Computed values

Crystal & Space group & Case & Functional & Result \\
\hline
rock-salt MgO & - & C-for-O substitution (C_O) & DFT-r2SCAN & distance from the C atom to its nearest neighbour, O (charge +6) 1.40 Å; displacement of the C atom from the lattice site (charge +6) 1.76 Å \\
cubic La2O3 & Ia-3 & C on La's site, on the 24d site with 6 O neighbours at a mean 2.45 Å & DFT-r2SCAN & distance from the C atom to its nearest neighbour, O (charge +1) 1.29 Å; displacement of the C atom from the lattice site (charge +1) 1.57 Å; distance from the C atom to its nearest neighbour, O (charge -1) 1.30 Å; displacement of the C atom from the lattice site (charge -1) 1.88 Å \\